Calculated properties

Calculations on F$_{2}$/Rh(111), clean surface (coverage 1.01 per nm², reacted: split into 2 × F (on Rh), 1 F-F bond opened) with vdW-DF2 yield a shortest F-Rh bond length between adsorbate and surface of 2.26 Å.